r2SCAN+rVV10 predicts that adsorbed acacH (enol) on the bare In0.5Ga0.5As(110) surface (coverage 0.69 × 10¹⁴ cm⁻², molecular state) (remark: the alloy is an ordered stand-in) has a d_min(O_ads-Ga_surf) of 2.08 angstrom, a largest adsorption-induced change in C-O bond length of 0.024 angstrom, a largest adsorption-induced change in O-H bond length of -0.022 angstrom and a maximum change in C–C bond length upon adsorption of -0.019 angstrom.

r2SCAN+rVV10 predicts that H2O adsorbed on bare GaN(10-10) (coverage 1.01 per nm², reacted: split into OH (on Ga) and H (on N), 1 O-H bond opened) has a d_min(O_ads-Ga_surf) of 1.80 angstrom and a d_min(H_ads-N_surf) of 1.02 angstrom.